Simulation summary

r²SCAN run on orthorhombic HfO₂ (Pca2₁), Al interstitial defect (Alᵢ) finished: Bader charge of the Al atom (defect charge -2) = 1.94 e, Bader charge of the Al atom (defect charge -3) = 1.92 e
DD-PBE0 on HSE06 geometries run on alpha-quartz SiO₂ (P3₂21), Al atom occupying a Si lattice site complexed with a Na interstitial defect (Al(Si)–Naᵢ), charge -1, spin 1/2, about C1 symmetry, nucleus: Si with 4 O at 1.65 to 1.78 Å, with the most spin (remark: this charge is never the stable one; the isotropic part lacks core polarization) finished: isotropic ²⁹Si hyperfine coupling a = -1083 MHz, axial ²⁹Si hyperfine coupling b (A∥ = a + 2b) = -44.3 MHz
HSE06 run on a Si vacancy near the interface of SiO2 on 4H-SiC(1-100), 0.2 Å into the 4H-SiC from interface 2, at a site bonded to 3 C + 1 O (remark: one site in one model; the defect moves or rebonds away from this site; this method missed its lab check) finished: isotropic Si-29 hyperfine coupling of the atom with the most spin (charge state +1) = -415.8 MHz
r2SCAN-D4/SMD//B3LYP-D4 with no outer waters run on the aqueous conversion of [Sn(C6H4O2)2]²⁻ (distorted seesaw, singlet, ligand bound by 4 phenolic O) to [Sn(C6H4O2)2(H2O)]²⁻ (seesaw, singlet, ligand bound by 3 phenolic O), balanced by liquid water; ligand, in any protonation state: catecholate (remark: not checked against measurements) finished: standard Gibbs energy change at 25 °C = 27.9 kJ/mol
B2GP-PLYP-D3(BJ)//ωB97X-D3(BJ) run on gas-phase dissociation SbCl3(SMe2) → SbCl2(SMe2) + Cl (remark: not checked against measurements) finished: bond dissociation energy at 0 K = 3.39 eV
r2SCAN+rVV10 + harmonic transition-state theory on rescaled rev-vdW-DF2 geometries and vibrations run on O diffusion into the stepped Ir(211) surface, 15.1 oxygen adatoms per square nanometer (11 per cell), all left on the surface but the most weakly bound, which moves from its best buried site no deeper than 2.15 Å to its best site 2.15 to 4.3 Å deep (remark: not checked against measurements) finished: log10 of the rate constant in s⁻¹ (200 °C) = -30.0, log10 of the rate constant in s⁻¹ (300 °C) = -22.4, log10 of the rate constant in s⁻¹ (400 °C) = -17.1
r²SCAN run on non-crystalline In–Ga–Zn oxide with [In]:[Ga]:[Zn] = 1:1:4, O atom (neighbours Zn at 1.94 Å (which has 4 O), Zn at 2.02 Å (4 O), Zn at 2.13 Å (3 O), In at 2.15 Å (5 O); 2.59 Å from the defect) at an O vacancy (charge 0; the missing O was bonded to 1 In and 3 Zn; nearest metals Zn at 1.5 Å, Zn at 1.6 Å, Zn at 1.6 Å, In at 2.4 Å and Zn at 3.6 Å) (remark: not checked against measurements; a learned potential made the glass; with the core hole its sign may differ) finished: initial-state O 1s binding-energy shift (relative to its element's mean in the defect-free film) = 0.33 eV, initial-state O 1s binding-energy shift (relative to the same atom without the defect) = 0.27 eV
rev-vdW-DF2 run on reaction Si3H8* + Cl* → SiH3SiH2SiH2* + HCl* on Si-terminated PtSi(011) (axes b < a < c) precovered with 6.3 Cl per nm², supercell area of 1.58 nm² (remark: this method missed its lab check on clean surfaces' barriers) finished: reverse activation barrier from the separately adsorbed products = 1.32 eV, energy of the transition state less that on the clean surface, both relative to the gas = 1.71 eV
DD-r2SCAN run on wurtzite GaN, Be atom occupying a Ga lattice site complexed with a Mn atom occupying a Ga lattice site (BeGa–MnGa), most stable geometry for each charge state (remark: not checked against measurements) finished: relaxation volume (charge 0) = -7.1 Å³, slope of the formation energy with tensile biaxial strain in the (001) plane (charge 0) = 123 meV/%, slope of the formation energy with tensile strain under uniaxial stress along [100] (charge 0, minimum over orientations) = -4 meV/%, slope of the formation energy with tensile strain under uniaxial stress along [100] (charge 0, maximum over orientations) = 64 meV/%
PBEsol ΔSCF on r2SCAN+rVV10 geometries run on bare Cu(111), Cl atom (in Cl2MoO; bonded to Mo, and to Cu of the surface; one of 2 alike) of the adsorbed product of the step MoO2Cl2 → MoOCl2* + O*, coverage 1.14 per nm² (remark: its lab check passed, but had no case like this; not fully relaxed in its magnetic state; the product may have lower forms) finished: core-level Cl 2p3/2 binding energy (from the Fermi level, calibrated to one measured line) = 198.84 eV
PBEsol ΔSCF on r2SCAN+rVV10 geometries run on bare β-Si₃N₄ (0001) surface, Si atom (in C5H16NSi2; bonded to N and 3 C) of reacted SiMe3(NHSiMe3) (split into C5H16NSi2 (on N and Si) and CH3 (on Si)), at a coverage of 0.67/nm² (remark: its lab check passed, but had no case like this; the surface is metastable, as it has a lower form; other products may be lower) finished: core-level Si 2p3/2 binding energy (from the vacuum level of the adsorbate-free surface, calibrated to one measured line) = 107.01 eV, core-level Si 2p3/2 binding-energy shift (relative to the substrate's own line) = 0.29 eV
rev-vdW-DF2 run on reaction Ru(dmbd)(CO)3* → Ru(dmbd)(CO)2* + CO* on Al-terminated RuAl(100) precovered with 6.2 CH3 per nm², 1.61 nm² cell, dmbd: 2,3-dimethylbutadiene (remark: this method missed its lab check on clean surfaces' barriers; the barrier may be too high, as the path starts above the reactants' lowest state; a lower path may have been missed; DFT didn't follow the whole path) finished: activation barrier from the adsorbed reactant = 1.28 eV, energy of the transition state relative to the gas-phase reactant = 0.64 eV